[r2SCAN meta-GGA] CaFe3O4 (Pm-3m): net magnetic moment μ = 1.5 μ_B/atom
[DFT-LDA] LiTiFePt(110) slab (F-43m), 8.3 Å thin film: net magnetic moment μ = 0.3 μ_B/atom
[HISS] Er2O2Se (P-3m1): net magnetic moment μ = 1.2 μ_B/atom
[r2SCAN meta-GGA] Cr5Al(110) slab (P4/mmm), 8.1 Å thin film (remark: doubtful): net magnetic moment μ = 0.6 μ_B/atom
[DFT (PBEsol)] WCo4Al(10-10) slab (P-3m1), 12.0 Å thin film: net magnetic moment μ = 0.5 μ_B/atom
[HSE06 hybrid DFT] Fe2Co2Ni (I4mm), (100) surface, 7.4 Å film (remark: doubtful: the run may have ended in a false, metastable or unconverged electronic or spin state): net magnetic moment μ = 2.2 μ_B/atom
[MS0] BaVN3 (Cmcm), (100) surface, 6.4 Å film: net magnetic moment μ = 0.1 μ_B/atom
[DFT (PBEsol)] U3ReO12 (Im-3m): net magnetic moment μ = 0.1 μ_B/atom